crystal; symmetry; functional; formation energy [eV per atom]; measured
AgAu2; Immm, no. 71; PBEsol; -0.05; -
orthorhombic strontium fluoride; -; PBEsol; -3.90; SrF2 (Fm-3m): formation enthalpy -1214 kJ/mol (298 K)